Simulation summary

formula, symmetry, system, theory, remark, ionization potential (IP) [eV]
(110)-oriented SnPb3Se3Te surface, P4mm, 15.7 Å film, HSE06, -, 4.2
BiAlSe, P21/m, "nanosheet, 2 layers", rVV10, -, 4.4
(010)-oriented RuSr2KO5 surface, Immm, 12.2 Å film, HSE06, not the ground state, 5.3
(010)-oriented TlCsTeSe2 surface, C2/m, 5.4 Å film, PBEsol+D3(BJ), -, 3.8
BaPo, Fm-3m, "(110) surface, 5.0 Å film", r2SCAN, -, 4.5
(100)-oriented PbCa4Te5 surface, I4/mmm, 9.0 Å film, LDA, -, 4.8
(100)-oriented Ga5N2P3 surface, Imm2, 5.4 Å film, HSEsol, -, 5.7
Pt2VS3Se3, Cm, "nanosheet, 2 layers", HSE06+D3(BJ), doubtful: this k-mesh is coarse for a metal, 5.5
(0001)-oriented Mn2MgF6 surface, R-3, 15.2 Å film, r2SCAN, doubtful: the cell's symmetry or starting geometry may have kept it from a lower structure, 6.8
ordered InGaS1.5Te1.5, -, nanosheet, SCAN+rVV10, doubtful, 5.2
KAuO2, Cmcm, "(100) surface, 10.8 Å film", r2SCAN, -, 4.0
(10-11)-oriented ilmenite-type SnZnO3 surface, R-3, 17.5 Å film, r2SCAN, -, 7.0
(100)-oriented ThCl4 surface, I41/a, 12.9 Å film, PBEsol, -, 8.2
(010)-oriented VNbO5 surface, P21/m, 5.5 Å film, PBEsol, -, 7.1
(010)-oriented K2RbI3 surface, Immm, 10.7 Å film, vdW-DF3-opt1, -, 5.7
orthorhombic BeSiN2, Pna21, "(010) surface, 8.6 Å film", PBEsol, -, 6.4
(100)-oriented GaIn2AsSb2 surface, I-4m2, 4.4 Å film, HISS+SOC, -, 5.3
(001)-oriented cotunnite-type MnF2 surface, -, 3.4 Å film, vdW-DF2, not the ground state, 5.9
(100)-oriented Sr4Sb2O surface, I4mm, 4.9 Å film, AM05, -, 1.8
(101)-oriented OsK2O2Cl4 surface, I4/mmm, 5.4 Å film, HSE06, -, 7.2
(11-20)-oriented SrCsSbBr6 surface, P312, 3.8 Å film, PBEsol, "doubtful: the cells may differ in a second way, such as a distortion that only some of them made, so their differences needn't come from the stated change", 6.3
SnBr2, P-3m1, "sheet, 4 layers", r2SCAN+rVV10, -, 6.5
(010)-oriented Tl3SeF surface, P21/m, 6.3 Å film, BEEF-vdW, -, 4.6
ordered InTe0.5Se0.5, P63mc, "nanosheet, 2 layers", r2SCAN, doubtful, 5.9
(100)-oriented tetragonal TlS surface, I4/mcm, 3.8 Å film, r2SCAN, -, 5.7
ZnSnS2, -, nanosheet, GAM, doubtful, 5.9
CdHg4SSe4, I-4m2, "(100) surface, 4.3 Å film", PBEsol, -, 5.4
SiSe, Cmc21, "nanosheet, 1 layer", rVV10, -, 4.9
(11-20)-oriented ZnCd2Se3 surface, P3m1, 8.4 Å film, r2SCAN+rVV10, -, 6.0
CaZnSi, P63/mmc, "(11-20) surface, 10.4 Å film", HSE06, doubtful: this k-mesh is coarse for a metal, 4.2
(100)-oriented NaFrH2 surface, P4/nmm, 9.0 Å film, r2SCAN+SOC, -, 3.8
RbIO3, Pmn21, "(110) surface, 10.9 Å film", LDA, -, 6.0